| crystal | space group | method | remark | result |
|---|---|---|---|---|
| Ti₂Cd₂N | P3̄m1, #164 | r2SCAN | - | Wulff-shape surface energy Σγ_hkl A_hkl/ΣA_hkl 1.20 J/m²; fraction of the Wulff shape covered by the predominant {hkl} family 41 %; equilibrium crystal shape (ECS) flatness 1.46; crystal elongation from the Wulff construction 1; formation energy of a 5 nm nanoparticle -0.747 eV/atom |
| RuOF₂ | Cmmm, #65 | r2SCAN | - | Wulff-shape surface energy Σγ_hkl A_hkl/ΣA_hkl 0.66 J/m²; fraction of the Wulff shape covered by the predominant {hkl} family 38 %; equilibrium crystal shape (ECS) flatness 1.19 |
| Cs₂Al₄Sb₃Te₂I | P4̄m2, #115 | r2SCAN+rVV10 | with most of the surface rearranged | Wulff-shape surface energy Σγ_hkl A_hkl/ΣA_hkl 0.51 J/m²; fraction of the Wulff shape covered by the predominant {hkl} family 38 %; equilibrium crystal shape (ECS) flatness 1.45; crystal elongation from the Wulff construction 1; sphericity of the equilibrium crystal shape 0.92; formation energy of a 5 nm nanoparticle -0.589 eV/atom |
| RbGdHfO₄ | P4̄2₁m, #113 | r2SCAN | - | Wulff-shape surface energy Σγ_hkl A_hkl/ΣA_hkl 0.46 J/m²; fraction of the Wulff shape covered by the predominant {hkl} family 72 %; equilibrium crystal shape (ECS) flatness 4.78; crystal elongation from the Wulff construction 1; sphericity of the equilibrium crystal shape 0.63; formation energy of a 5 nm nanoparticle -3.237 eV/atom |
| La4Ga6BrF | R3m | r2SCAN+rVV10 | - | Wulff-shape surface energy Σγ_hkl A_hkl/ΣA_hkl 0.68 J/m²; fraction of the Wulff shape covered by the predominant {hkl} family 57 %; equilibrium crystal shape (ECS) flatness 3.13; crystal elongation from the Wulff construction 1; sphericity of the equilibrium crystal shape 0.76; formation energy of a 5 nm nanoparticle -1.206 eV/atom |
| Ba₄Zr₄Al₁₄Te | P2/m, #10 | PBEsol | - | Wulff-shape surface energy Σγ_hkl A_hkl/ΣA_hkl 0.59 J/m²; fraction of the Wulff shape covered by the predominant {hkl} family 55 %; equilibrium crystal shape (ECS) flatness 2.6; crystal elongation from the Wulff construction 1.03; sphericity of the equilibrium crystal shape 0.78; formation energy of a 5 nm nanoparticle -0.275 eV/atom |
| Cs2In2SiP4 | Ibam | r2SCAN+rVV10 | - | Wulff-shape surface energy Σγ_hkl A_hkl/ΣA_hkl 0.54 J/m²; fraction of the Wulff shape covered by the predominant {hkl} family 34 %; equilibrium crystal shape (ECS) flatness 1.54; crystal elongation from the Wulff construction 1.01; sphericity of the equilibrium crystal shape 0.92; formation energy of a 5 nm nanoparticle -0.391 eV/atom |
| HfZrGe₂SbTe | P4/nmm, #129 | r2SCAN+rVV10 | - | Wulff-shape surface energy Σγ_hkl A_hkl/ΣA_hkl 0.65 J/m²; fraction of the Wulff shape covered by the predominant {hkl} family 66 %; equilibrium crystal shape (ECS) flatness 4.03; crystal elongation from the Wulff construction 1; sphericity of the equilibrium crystal shape 0.68; formation energy of a 5 nm nanoparticle -0.579 eV/atom |